{"formula": "[Co(C₃H₄N₂)₂(OH)(H₂O)₃]+ in water", "case": "octahedral, quartet, ligand bound by 2 ring N, protonated at ring N ×2; ligand, in any protonation state: pyrazole", "xc": "B3LYP-D4/C-PCM with 12 explicit outer waters", "⟨r(Co–N_ring)⟩ [Å]": 2.138, "mean bond length ⟨Co–OH⟩ [Å]": 2.030, "average Co–OH₂ bond length [Å]": 2.194, "number of solute–H···OH₂ hydrogen bonds to the outer waters": 7, "number of hydrogen bonds accepted from outer-sphere water molecules": 3}
{"formula": "hexagonal Ru", "sg": "P6₃/mmc", "case": "randomly distributed substitutional Cu on Ru sites, N_defects/N_sites = 3.1/100, static ions, directional average", "xc": "LDA + Kubo-Greenwood on PBEsol geometries", "residual electrical resistivity [μΩ-cm]": 13.0, "residual resistivity per unit defect concentration [μΩ cm per % of sites]": 4.2}
{"formula": "monoclinic HfO₂", "sg": "P2₁/c", "case": "Al atom occupying a Hf lattice site paired with a S atom occupying an O lattice site, charge 0, spin 1/2, on the O site with 3 Hf at a mean 2.08 Å, about C1 symmetry, nucleus: O with 3 Hf at 2.05 to 2.14 Å, 2.67 Å from the atom with the most spin", "xc": "r2SCAN on HSE06 geometries", "remark": "this charge is never the stable one", "electric quadrupole interaction constant eQV_zz/h of O-17 [MHz]": 2.00, "site spin magnetisation (Voronoi-cell integration) [electrons]": 0.052}
{"formula": "Ga-Zn-O in the amorphous phase (Ga:Zn at. ratio 5:1)", "case": "Zn atom (bonded to 4 O; 3.45 Å from the defect) at an O vacancy (charge 0; the missing O was bonded to 2 Ga and 1 Zn; nearest metals Ga at 1.3 Å, Zn at 1.8 Å, Ga at 2.4 Å, Ga at 2.9 Å and Zn at 3.5 Å)", "xc": "DFT-r2SCAN", "remark": "such values missed their lab check; a learned potential made the glass", "C_Q(⁶⁷Zn) [MHz]": 10.2, "asymmetry ηQ of the quadrupole coupling tensor": 0.28}